Computed values

DFT (LDA) gives C10H6Cl2AuI4N2 (P-1, no. 2) a calculated band gap of 0.00 eV.
DFT-HSE06 predicts that Mn8C (Fm-3m, no. 225) has a calculated band gap of 0.00 eV.
DFT-PBEsol predicts that FeV2InN (P4/mmm) (spins parallel) has a calculated band gap of 0.00 eV.
vdW-DF3-opt2 gives La6SnPb2 (Amm2, no. 38) (cell parameters taken from La6GePb2) a calculated band gap of 0.00 eV.
WC predicts that antiperovskite Ca3SnO (Pm-3m, no. 221) (uniaxial strain ε = +0.75% along [111]) (remark: doubtful) has a calculated band gap of 0.00 eV.
HSE06+D3(BJ) gives SeS2 (selenium disulphide) (P6_3/mmc, no. 194) a calculated band gap of 0.45 eV.
DFT-PBEsol gives Zn2SeTe (R3m) (R3m order with 25% unlike pairs) a calculated band gap of 0.51 eV. In the lab, ZnSe0.5Te0.5 (alloy, F-43m) shows a band gap of 2.12 eV.
rVV10 gives C4H9NO4S (Pc) a calculated band gap of 3.79 eV.
DFT-PBEsol predicts that VSe (vanadium(II) selenide) (P6_3/mmc, no. 194) (-2.4% (10-10) biaxial strain) (remark: not the ground state) has a calculated band gap of 0.00 eV.
DD-RSH-CAM gives Li2CaMgBr6 (R3, no. 146) (cell parameters taken from Li2CaMgCl6) a calculated band gap of 7.23 eV.
DFT-HSE06 gives PbTl2Se2O8 (R-3m, no. 166) a calculated band gap of 5.05 eV.
AM05 predicts that W8SiC3 (R-3m, no. 166) has a calculated band gap of 0.00 eV.
DFT-HSE06 gives NaC2N3 (Pnma) a calculated band gap of 6.07 eV.
DFT-HSE06 gives vacancy-ordered double perovskite Rb2SeBr6 (Fm-3m, no. 225) (under uniaxial strain of +2.4% in the [111] direction, other dimensions fixed) a calculated band gap of 2.72 eV.
DFT-r2SCAN predicts that LaNi4Al (Cmmm, no. 65) has a calculated band gap of 0.00 eV.
r2SCAN+rVV10 predicts that Co2Pt2PdMn2Ni (C2/m) has a calculated band gap of 0.00 eV.